Calculated properties

YAG (Y3Al5O12) in Ia-3d, Nb on Y's site by DFT-HSE06 => maximum stable charge state, q_max 2 e
tetragonal perovskite barium titanate, substitutional Ir impurity at the Ba site (Ir_Ba) by DFT-HSE06 (remark: the perfect host is probably unstable at 0 K) => maximum stable charge state, q_max 5 e, lowest stable charge state -1 e